{"formula": "P substituting for Cu at the (211) twin boundary in θ-CuAl2", "case": "1.36 solute atoms per nm²", "xc": "r2SCAN meta-GGA", "remark": "may include another fault beside the boundary", "shortest phosphorus-copper distance [Å]": 2.32, "shortest phosphorus-aluminum distance [Å]": 2.53, "Bader charge of the P solute [e]": -1.77, "expansion normal to the boundary relative to the clean boundary [Å]": 0.01}
{"formula": "indium gallium zinc oxide InGaZnO4", "sg": "P2/m, no. 10", "case": "Al_Zn–v_Zn complex, Ga and Zn ordered in rows, charge 0, spin 1/2, about C1 symmetry, nucleus: O with 3 In at 2.10 Å, 3.1 Å from the atom with the most spin", "xc": "HSE06 hybrid DFT", "remark": "this charge is never the stable one", "¹⁷O HFC principal value Aii (lowest in magnitude) [MHz]": -2.24, "¹⁷O HFC principal value Aii (second largest in magnitude) [MHz]": -2.44, "principal component of A(¹⁷O) with the largest absolute value [MHz]": -18.8, "core-polarisation term of the isotropic ¹⁷O HFCC [MHz]": 4.50}
{"formula": "non-crystalline In–Ga–Zn oxide with [In]:[Ga]:[Zn] = 2:2:1", "case": "Ga atom (bonded to 4 O; 2.63 Å from the defect) at interstitial H (charge -1; as a hydroxyl; nearest metals Ga at 2.6 Å, In at 2.6 Å, Ga at 2.6 Å, In at 2.7 Å and Ga at 3.1 Å)", "xc": "r2SCAN meta-GGA", "remark": "not checked against measurements; a learned potential made the glass; it may ionize in a larger cell; metals trap two of the electrons, and in HSE06 such forms are almost never as stable as charge +1; without the cell's charged background, about 0.2 eV higher per unit of positive charge; with the core hole its sign may differ", "initial-state ΔBE(Ga 1s) vs. the Ga mean in the defect-free film [eV]": 0.47, "initial-state chemical shift of the Ga 1s XPS binding energy from the same atom's defect-free value [eV]": 0.45}
{"formula": "dissociation of adsorbed W(CH3)4 into adsorbed W(CH3)3 and CH3 on the Si-terminated (112) surface of tetragonal WSi2", "xc": "optB88-vdW//rev-vdW-DF2", "remark": "the same calculation in rev-vdW-DF2 missed its lab check; no saddle, as the path falls straight to the products", "energy barrier of the proposed pathway from the adsorbed reactant [eV]": 0.00}
{"formula": "I in place of one Ir atom in the top plane of the Ir(111) surface", "case": "I relaxes off the site", "xc": "rev-vdW-DF2", "remark": "metastable, as the impurity lies lower away from the site", "h_I above the clean-surface top atomic plane [Å]": 1.82, "I offset from the lattice site [Å]": 2.11, "d_min(I–Ir) [Å]": 2.65, "net charge on iodine (Bader partitioning) [e]": 0.07, "largest host-lattice atomic displacement u_max [Å]": 0.07}
{"formula": "unsupported (111) nanosheet comprising 3 cationic layers of orthorhombic Pca21-HfO2", "case": "c as polar axis, both surfaces F-substituted, each with 4 × (2 F for one O) per 45 Å², P+ and P− faces as cut", "xc": "r2SCAN+rVV10", "remark": "not checked against measurements; the film left that phase as it relaxed, and what it became depends on the search", "relative change in interlayer spacing from the bulk value for cation layers 1 and 2 (layer 1 at the positive face of the polarisation) [%]": 4.1, "relative change in interlayer spacing from the bulk value for cation layers 2 and 3 (layer 1 at the positive face of the polarisation) [%]": 15.4}
{"formula": "W_2/SiO2(101) (α-cristobalite, 4.9 Si-CH3 nm⁻²)", "case": "lowest-energy isomer identified, without surface reaction", "xc": "rev-vdW-DF2", "remark": "the same calculation in r2SCAN+rVV10 missed its lab check; rests on an intact structure that is metastable against reacting with the surface", "energy per atom to break the cluster up completely into isolated adatoms on the surface [eV]": 2.61, "E_detach (one atom to an isolated adatom) [eV]": 5.22}
{"formula": "amorphous MgSiO3 network", "case": "reaction Si-O + H2O → Si-OH + H-O of one molecule with one Si-O bond, mean value for 3 representative bonds", "xc": "rev-vdW-DF2 on r2SCAN+rVV10 geometries", "remark": "barely checked against measurements; a learned potential made the glass; probably about 0.2 eV too low, to judge by coupled cluster on molecules; the search is unsure in glasses with a metal; at some sites the attacked bond doesn't fully break; includes the molecule's move from another atom, where it may react more easily", "transition-state energy above the molecule's lowest state beside the bond [eV]": 1.88}
{"formula": "gas-phase ion-pair formation e⁻ + IrCp(C2H4)2 → IrCp(C2H4)⁻ + C2H4⁺ + e⁻", "xc": "PBE0-D3(BJ)//ωB97X-D3(BJ)", "remark": "not checked against measurements", "Eth (thermochemical, 0 K) [eV]": 11.57}
{"formula": "adsorbate-free (111) surface of CoSi2 with Si/Co/Si as its top three atomic layers", "case": "Al atom (in C3H10AlN; bonded to H and N, and to Co and Si of the surface) of reacted AlH3(NMe3) (split into C3H11AlN (on Co and Si) and H (on Co)), 0.91 nm⁻² coverage", "xc": "RPBE ΔSCF on r2SCAN+rVV10 geometries", "remark": "not checked against measurements; other products may be lower", "core-level Al 2p3/2 binding-energy shift (relative to Al bonded to 3 H and N in gaseous AlH3(NMe3), after adding the adsorbate-free surface's work function) [eV]": -0.07}
{"formula": "clean TiN(100) surface", "case": "tricarbonyl(2,3-dimethylbutadiene)ruthenium adsorbed on a full inhibitor layer of trimethoxy(propyl)silane (bound by Si(nPr)(OMe)3 → SiC5H13O2* + CH3O*; 1.7 per nm²), less one molecule per cell,, simulation cell cross-section 1.78 nm²", "xc": "rev-vdW-DF2//r2SCAN+rVV10", "remark": "not checked against measurements", "molecular ΔE_ads (negative for binding) [eV]": -1.17}
{"formula": "SiH3 adsorbed on hydroxylated α-Al2O3(0001), with 15.3 bridging OH per nm²", "case": "coverage 0.73 per nm², intact", "xc": "rev-vdW-DF2//r2SCAN+rVV10", "remark": "not checked against measurements", "E_ads (negative for stable adsorption) [eV]": -0.28}
{"formula": "Si-Si bond cleavage in Si(SiH3)(OH)2-SiH3 (a cluster model of silicon) by H2F3⁻ in aqueous solution", "case": "3 additional explicit waters, etchant concentration 1 mol/L, associative mechanism, alternative to the lowest-energy path located", "xc": "ωB97M-V/SMD//B3LYP-D4", "remark": "this method missed its lab check", "effective activation Gibbs energy at 25 °C (maximum rise above the lowest preceding minimum, reactants included) [kJ mol⁻¹]": 59.0}
{"formula": "gaseous SiF2(OH)2⁺", "case": "doublet, cation of: difluorodihydroxysilane", "xc": "ωB97X-D3(BJ)", "Si Hirshfeld charge [e]": 0.80, "Hirshfeld charge per F atom [e]": -0.11, "Hirshfeld q(OH) per ligand [e]": 0.21, "unpaired spin population on silicon from Hirshfeld analysis": 0.01, "Hirshfeld Nα − Nβ for each F atom": 0.00, "spin population on each coordinated hydroxide from Hirshfeld analysis": 0.49}
{"formula": "wurtzite GaN", "sg": "P63mc", "case": "vacancy of Ga next to a vacancy of N, charge -1, spin 1/2, about C1 symmetry, nucleus: Ga with 4 N at 1.93 to 1.95 Å, 1.93 Å from the atom with the most spin", "xc": "r2SCAN on HSE06 geometries", "remark": "the isotropic part lacks core polarization; in a test radical the isotropic part was over 25% off the all-electron value", "⁶⁹Ga isotropic hyperfine coupling [MHz]": -96.7, "⁶⁹Ga anisotropic hyperfine parameter b (A∥ = a + 2b) [MHz]": 3.15}
{"formula": "non-crystalline In–Ga–Zn oxide with [In]:[Ga]:[Zn] = 4:1:1", "case": "O atom (bonded to 3 In; 3.72 Å from the defect) at interstitial H (charge +1; as a hydroxyl; nearest metals Ga at 2.4 Å, In at 2.7 Å, In at 2.7 Å, Ga at 2.9 Å and Ga at 3.1 Å)", "xc": "r2SCAN meta-GGA", "remark": "such values missed their lab check; a learned potential made the glass; the sign means little, as η is near 1", "¹⁷O quadrupolar coupling constant C_Q [MHz]": -4.91, "asymmetry ηQ of the quadrupole coupling tensor": 0.96}
{"formula": "an adlayer of atomic O on Si-terminated NiSi2(111)", "case": "1.15 nm² cell", "xc": "RPBE//rev-vdW-DF2", "remark": "not checked against measurements; the surface itself rearranges; at best metastable in rev-vdW-DF2; lies above a mixture of thinner and denser layers in rev-vdW-DF2; may be far too high, as forms that rebuild the surface were set aside", "ΔEf per adsorbate at 12.2 nm^-2 vs. O2(g), mean [eV]": -2.28}
{"formula": "β-Si3N4", "case": "Pt_i, charge -1, spin 1/2, about C3h symmetry, nucleus: Si with 4 N at 1.76 to 1.78 Å, 2.58 Å from the atom with the most spin, mean of 3 alike", "xc": "HSE06 hybrid DFT", "remark": "this charge is never the stable one", "atomic spin population (Voronoi partitioning) [electrons]": 0.032, "s-orbital spin population in the atom's PAW sphere [electrons]": -0.001, "atomic p spin population ρp (PAW sphere) [electrons]": 0.005, "atomic d spin population ρd (PAW sphere) [electrons]": 0.006}
{"formula": "bare Ru(0001) slab", "case": "tetrakis(dimethylamido)hafnium adsorbed on a full inhibitor layer of benzaldehyde (bound by benzaldehyde → C7H5O* + ½ H2; 2.5 per nm²), A = 1.57 nm², P = 10 Pa", "xc": "transition-state theory on optB88-vdW//r2SCAN+rVV10", "remark": "not checked against measurements; with estimated vibrations", "common logarithm of the fraction of sites occupied by the intact molecule at equilibrium at 250 °C, disregarding reactions": -5.5}
{"formula": "tetragonal PbTiO3", "sg": "P4mm", "case": "Ga on Pb's site, in the growth that favours it most, with chemical potentials relative to the elements of -1.18 eV for Ga and 0 eV for Pb", "xc": "r2SCAN with HSE06 band edges", "remark": "not checked against measurements", "charge-state +1 formation energy (EF at the VB maximum) [eV]": -0.06, "charge-state 0 formation energy (EF at the VB maximum) [eV]": 2.01, "charge-state -1 formation energy (EF at the VB maximum) [eV]": 4.04, "midgap formation energy [eV]": 1.47}
{"formula": "bare RuAl(110)", "case": "surface Ru atom (bonded to H, 6 Al and 4 Ru; level with the adsorbate-free surface's top heavy atom) beside intact adsorbed SiMe3(NMe2), coverage 1.00 per nm²", "xc": "PBEsol ΔSCF on r2SCAN+rVV10 geometries", "remark": "its lab check passed, but had no case like this", "Ru 3d5/2 CLS relative to the substrate component [eV]": -0.05}
{"formula": "C", "sg": "Fd-3m", "case": "Na on C's site, neutral, 3 unpaired electrons, 1e20 defects/cm³", "xc": "r2SCAN + T-matrix and Boltzmann transport", "remark": "this method missed its lab check; leaves out scattering by the defect's spin or reorientation; rough, as a distortion around the defect is nearly unstable", "loss of lattice thermal conductivity (LTC) at 300 K [%]": 78, "additional thermal resistivity at 300 K [m K/kW]": 1.5}
{"formula": "amorphous silicon nitride with 20 at.% incorporated H (SiN:H, simulated as Si44N62H26)", "case": "reaction Si-H + H2O → Si-OH + H2 of one molecule with one Si-H bond, one site selected for low TS energy, d(Si–H) = 1.49 Å, attacked Si with 1 H and 3 N neighbors, leaving H with 1 Si", "xc": "r2SCAN on r2SCAN+rVV10 geometries", "remark": "the same calculation in r2SCAN+rVV10 missed its lab check on reaction energies; the glass is a bond-switching model", "ΔE_rxn (vs. free molecule + empty glass, by-product removed to the gas phase, negative = favourable) [eV]": -1.29}
{"formula": "the gas-phase dissociation S(O)H → SH + O", "xc": "ωB97M-V//ωB97X-D3(BJ)", "remark": "not checked against measurements", "bond cleavage energy at 0 K [eV]": 4.23}
{"formula": "fluorinated β-Ga2O3(010) with 11.6×10¹⁴ F/cm²", "case": "reaction GaCl2* + F* + SiCl4(g) → GaCl3* + SiFCl3(g) at a top Ga atom (originally bonded to 3 F and 2 O), 1.37 nm^2 surface supercell", "xc": "HSE06-D3(BJ)//r2SCAN+rVV10", "remark": "not checked against measurements; a state may be metastable; the surface is metastable, as it has a lower form", "reaction energy for uptake of the ligand [eV]": -0.17}
{"formula": "wurtzite BeO", "sg": "P63mc", "case": "vacancy of Be next to a vacancy of O, charge -2, atom: O with 3 Be at 1.54 to 1.55 Å, 1.8 Å from the defect", "xc": "PBEsol ΔSCF on r2SCAN geometries", "remark": "such values missed their lab check", "O 1s binding energy shift with respect to the pristine bulk [eV]": -2.72}
{"formula": "gaseous TeMeCl", "case": "name: chloro(methyl)tellurium", "xc": "ωB97X-D3(BJ)", "Te–C distance [Å]": 2.116, "Te–Cl distance [Å]": 2.329, "bond angle ∠(C–Te–Cl) [degrees]": 94}
{"formula": "tetragonal P42/nmc Hf0.75Zr0.25O2 with Sr substituting 6.25% of the cation sites and charge-compensating vacancies on 3.12% of the O sites", "case": "stress-free, Hf23Zr7Sr2O62 SQS supercell, one configuration", "xc": "r2SCAN+rVV10", "remark": "the tetragonal cell is distorted, and is tetragonal only on average", "crystal volume per cation-sublattice site [Å³]": 33.64}
{"formula": "the gas-phase dissociative ionization e⁻ + GaCl3(NHMe2) → GaCl2(NHMe2) + Cl⁺ + 2 e⁻", "xc": "r2SCAN-D4//ωB97X-D3(BJ)", "remark": "not checked against measurements", "Eth (thermochemical, 0 K) [eV]": 17.49}
{"formula": "o-HfO2 (Pca2₁, polar) with 1.56% of O sites vacant and uncompensated", "case": "monodomain (001) film under -2% biaxial epitaxial strain, Hf32O63 cell, long axis along 1, polarization (relative to fluorite) along 3", "xc": "DFT (PBEsol)", "remark": "not checked against measurements", "stiffness tensor element c44 [GPa]": 94, "stiffness tensor element c55 [GPa]": 104, "stiffness tensor element c66 [GPa]": 151}
{"formula": "ZnF* dissociation to Zn* and F* on the W(110) surface", "xc": "rev-vdW-DF2", "Zn-F separation at the saddle point for the dissociating bond [Å]": 2.56, "absolute value of the transition-state imaginary frequency, frozen slab [cm^-1]": 39, "q_Bader(ads) at the TS [e]": -0.52, "ZPE correction to Ea,fwd [eV]": -0.01}
{"formula": "the gas-phase ion-pair formation e⁻ + IO2 → IO⁺ + O⁻ + e⁻", "xc": "B2GP-PLYP-D3(BJ)//ωB97X-D3(BJ)", "remark": "not checked against measurements", "Eth (thermochemical, 0 K) [eV]": 10.71}